Calculated properties

Calculations on rubidium platinum neptunium oxide (Rb2Pt3NpO12) (space group R-3m) with HSE06 yield a sizes of the largest moments within atomic spheres (O) of 0.31 μB and a sizes of the largest moments within atomic spheres (Pt) of 0.27 μB.
With r²SCAN, we obtain for YB3O6 (space group Ibam) a bulk over shear modulus of 2.49, a longitudinal sound speed of 7.97 km/s, a transverse sound speed of 4.08 km/s, a mean sound speed of 4.57 km/s, a Debye temperature of 636 K and a minimum lattice thermal conductivity of 2.0 W/(m K).
Calculations on strontium lanthanum tantalum nitride (Sr2LaTaN4) (space group Pmn21) with r2SCAN shifted to the HSE06 gap yield a refractive index at long wavelengths of 2.30, an electronic permittivity of 5.29, a refractive index at 589 nm of 2.42, a birefringence at long wavelengths of 0.057, a birefringence at 589 nm of 0.085 and a Abbe number of 14.
With r2SCAN+rVV10, we obtain for sodium calcium mercury antimonide (NaCaHgSb) (space group F-43m) a formation energy of -0.74 eV per atom.
With r²SCAN, we obtain for Sc4MgHf2 intermetallic (space group R-3m) a largest spin moment within a sphere of 0.47 μB.
With r²SCAN, we obtain for La5Ag4Au intermetallic (space group P4/mmm) a computed band gap of 0.00 eV.
Calculations on LuIrGe (space group Pnma) with r²SCAN yield an interband ε2 (0.5 eV) of 16, an interband ε2 (0.75 eV) of 28, an interband ε2 (1 eV) of 21, an interband ε2 (1.25 eV) of 21, an interband ε2 (1.5 eV) of 18 and an interband ε2 (2 eV) of 14.
Calculations on calcium nickel silicide (CaNi2Si2) (space group I4/mmm) with r²SCAN yield a field gradient Vzz (Ca) of -0.67 ×10²¹ V/m², a field gradient's asymmetry (Ca) of 0.00, a quadrupole coupling size (Ca) of 0.663 MHz, a highest NQR line (Ca) of 0.142 MHz, a field gradient Vzz (Ni) of -0.48 ×10²¹ V/m² and a field gradient's asymmetry (Ni) of 0.00.
Calculations on silver copper iron fluoride (AgCuFeF6) (space group C2/c) with r2SCAN+U shifted to the HSE06 gap yield a refractive index at 589 nm (at 40° from a) of 1.59, a refractive index at 589 nm (along b) of 1.70 and a refractive index at 589 nm (at 41° from c) of 1.72.
Calculations on ScHfNi2Al4 intermetallic (space group Amm2) with r²SCAN yield a unscreened plasma energy of free electrons of 3.41 eV, a least unscreened plasma energy over polarisations of 1.80 eV, a lowest plasmon of 16.04 eV, a plasmonic quality −ε1/ε2 at 633 nm of 0.07, a sunlight absorbed by an opaque piece of 44 % and a daylight through a 10 nm film of 23 %.
With HSE06, we obtain for barium silver uranium selenide (Ba2Ag2USe5) (space group C2/m) a computed least direct gap of 2.13 eV.
Calculations on C2H10Cl4CuN2 (space group P21/c) with r2SCAN+rVV10 shifted to the HSE06 gap yield a refractive index at long wavelengths of 1.81, an electronic permittivity of 3.28, a refractive index at 589 nm of 1.91, a birefringence at long wavelengths of 0.043, a birefringence at 589 nm of 0.066 and a Abbe number of 7.3.
With r²SCAN, we obtain for AgAu5Zn2 intermetallic (space group Pbam) a mean Bader basin volume (Ag) of 15.6 Å³, a mean Bader basin volume (Au) of 18.7 Å³ and a mean Bader basin volume (Zn) of 11.9 Å³.
With r²SCAN, we obtain for EuTiSiO5 (space group C2/c) a magnetic moment of 0.88 μB per atom.
With r²SCAN, we obtain for lithium chromium hafnium sulfide (Li2CrHfS4) (space group P2/m) a mean Bader charge (Li) of 0.91 e, a mean Bader charge (Cr) of 1.26 e, a mean Bader charge (Hf) of 2.24 e and a mean Bader charge (S) of -1.33 e.
Calculations on RuIr5Ga4 intermetallic (space group P4/mmm) with r²SCAN yield a bulk modulus of 261 GPa.
Calculations on C4H9NaO7 (space group P-1) with r2SCAN+rVV10 yield a mean Bader charge (Na) of 0.89 e, a mean Bader charge (H) of 0.51 e, a mean Bader charge (C) of 0.84 e and a mean Bader charge (O) of -1.26 e.
Calculations on Gd-155 Moessbauer spectrometry of gadolinium rhodium boride (GdRh3B) (space group Pm-3m) with r²SCAN yield an isomer shift against a source in SmPd3 (Gd) of 0.12 mm/s and a quadrupole coupling (Gd) of 0.00 mm/s.
With r2SCAN+U+rVV10 shifted to the HSE06 gap, we obtain for thallium tin vanadium bromide (TlSn2VBr8) (space group P-1) a computed onset above band gap of 0.17 eV, an onset of direct absorption at 10 per μm of 4.01 eV, a direct absorption at 589 nm of 0.31 per μm and an efficiency of an ideal solar cell 0.5 μm thick by direct absorption of 16.5 %.
With r2SCAN+rVV10, we obtain for thallium dysprosium yttrium sulfide (Tl4Dy3YS8) (space group R-3m) a distance to the next valence band of 0.82 eV.
With r²SCAN, we obtain for K2BaSb2O7 (space group I4/mmm) a volume of 14.7 Å³ per atom.
With r²SCAN, we obtain for silver palladium fluoride (Ag3PdF8) (space group R-3m) an electrons per atom (filled shells, Ag 4d) of 9.6, a band centre from the Fermi level (filled shells, Ag 4d) of -1.81 eV, an electrons per atom (filled shells, Pd 4d) of 7.7, a band centre from the Fermi level (filled shells, Pd 4d) of -4.48 eV, an electrons per atom (filled shells, F 2p) of 5.6 and a band centre from the Fermi level (filled shells, F 2p) of -4.37 eV.
Calculations on EuPdSbO6 (space group P-31c) with r2SCAN shifted to the HSE06 gap yield a refractive index at long wavelengths of 2.19, an electronic permittivity of 4.78, a refractive index at 589 nm of 2.31, a birefringence at long wavelengths of 0.078, a birefringence at 589 nm of 0.084 and a Abbe number of 8.6.
Calculations on AgBiOSe (space group Pca21) with r²SCAN yield a mean Bader charge (Ag) of 0.27 e, a mean Bader charge (Bi) of 1.77 e, a mean Bader charge (O) of -1.24 e and a mean Bader charge (Se) of -0.80 e.